DFT results

Calculations on Mo<sub>3</sub>Ta<sub>5</sub>N<sub>8</sub> in Amm2 with HSE06 yield a formation energy of -0.80 eV per atom.

Calculations on Hf<sub>4</sub>Ba<sub>5</sub>O<sub>13</sub> in I4/mmm with PBEsol yield a formation energy of -3.45 eV per atom.